First-principles data

At the PBEsol level, ZnSc4 in #12 (wavelength: 633, thickness: 10) shows a volume-normalized absorption cross-section of a small spherical particle in water, averaged over λ = 400–700 nm of 19.8 μm² per μm³, a volume-normalized absorption cross-section of a small spherical particle in water, averaged over λ = 700–1350 nm of 5.8 μm² per μm³ and a mean interband contribution to Im ε between 800 and 2500 nm of 36.5.